Calculated properties

With HSE06, we obtain for Sr on La's site next to a vacancy of O in rhombohedral LaAlO3 [R-3c] (remark: a level of Sr_La–v_O may be missing) a binding energy (positive if they attract) (Sr_La(-1) + v_O(+2) → Sr_La–v_O(+1)) of 0.39 eV, a binding energy (positive if they attract) (Sr_La(-1) + v_O(+1) → Sr_La–v_O(0)) of 0.17 eV and a binding energy (positive if they attract) (Sr_La(-1) + v_O(0) → Sr_La–v_O(-1)) of -0.08 eV.

Calculations on substitutional P complexed with substitutional P in cubic diamond (carbon) with HSE06 (remark: P_C–P_C(-1) is lower with its parts further apart) yield a binding energy (positive if they attract) (Fermi level at the conduction band's bottom) of 0.32 eV.

With HSE06, we obtain for Si on Al's site next to a vacancy of O in θ-Al2O3 [C2/m] (remark: some electrons of Si_Al–v_O(-4) may be the host's own; Si_Al–v_O(-4) may not be converged) a binding energy (positive if they attract) (Fermi level at the conduction band's bottom) of 1.47 eV.

Calculations on substitutional Al complexed with substitutional In in α-germanium with HSE06 yield a binding energy (positive if they attract) (Al_Ge(-1) + In_Ge(-1) + 2 h⁺ → Al_Ge–In_Ge(0)) of -0.19 eV, a binding energy (positive if they attract) (Al_Ge(-1) + In_Ge(-1) + h⁺ → Al_Ge–In_Ge(-1)) of -0.30 eV and a binding energy (positive if they attract) (Al_Ge(-1) + In_Ge(-1) → Al_Ge–In_Ge(-2)) of -0.71 eV.

With HSE06, we obtain for Si incorporated on the Zr sublattice complexed with H at an interstitial site in m-zirconia (remark: some electrons of Si_Zr(-2) may be the host's own; a level of Si_Zr–H_i may be missing) a binding energy (positive if they attract) (Fermi level at the conduction band's bottom) of 0.80 eV.

Calculations on Ba incorporated on the Hf sublattice complexed with C incorporated on the O sublattice in monoclinic hafnium oxide [P21/c] with r²SCAN yield a binding energy (positive if they attract) (Ba_Hf(-2) + C_O(+4) → Ba_Hf–C_O(+2)) of 3.70 eV and a binding energy (positive if they attract) (Ba_Hf(-2) + C_O(-2) → Ba_Hf–C_O(-4)) of -1.67 eV.

Calculations on P incorporated on the S sublattice complexed with H at an interstitial site in 2H-molybdenum disulfide [P63/mmc] with HSE06 yield a binding energy (positive if they attract) (Fermi level at the valence band's top) of 1.74 eV, a binding energy (positive if they attract) (Fermi level at mid-gap) of 1.74 eV and a binding energy (positive if they attract) (Fermi level at the conduction band's bottom) of 1.13 eV.